DFT results

formula; symmetry; system; theory; EA [eV]; experiment
YScO3 (yttrium orthoscandate); #194; (10-10) face, outermost layer ScO2, subsurface Y2O2, from the bulk band edges; HSE06; 1.53; -
Cu2CdSiTe2Se2; #42; (113) face, outermost layer Te, subsurface Si, from the bulk band edges; r2SCAN+rVV10; 4.21; -
barium zinc manganese fluoride BaZnMnF6; #149; (10-10) face, outermost layer a half-occupied layer of BaF2, subsurface Mn, from the bulk band edges; r2SCAN+U; 2.19; -
Ba3Se4I2; #15; (110) face, outermost layer I, subsurface Se, from the bulk band edges; r2SCAN+rVV10; 3.60; -
AgCuIn2Se4; I-4; (101) surface, ending in Se over In, Se and In, from the bulk band edges; HSE06; 5.00; -
ordered Zr0.75Ti0.25O2; #121; (101) face, outermost layer O, subsurface Zr, from the bulk band edges; r²SCAN; 2.76; -
Ti2Pt2GaBi intermetallic; #122; (101) face, outermost layer a half-occupied layer of Pt, subsurface TiBi, from the bulk band edges; HSE06; 3.36; -
strontium aluminum tantalum oxide Sr4AlTaO8; #65; (101) face, outermost layer Sr4AlTaO8, subsurface Sr4AlTaO8, from the bulk band edges; HSE06; 0.19; -
bismuth zinc vanadium oxide BiZn2VO6; #2; (100) face, outermost layer O, subsurface O and O, from the bulk band edges; r²SCAN; 3.55; -
gadolinium lutetium oxide GdLuO3; #62; (001) face, outermost layer 2 O, subsurface O, from the bulk band edges; HSE06; 0.34; -
titanium tin oxide TiSn3O8; #71; (011) face, outermost layer 2 O, subsurface 2 Sn, from the bulk band edges; HSE06; 5.47; -
quartz (silicon dioxide); #154; (10-10) face, outermost layer Si, subsurface O, from the bulk band edges; r²SCAN; 3.53; SiO2 (amorphous): electron affinity = 0.9 eV (298 K)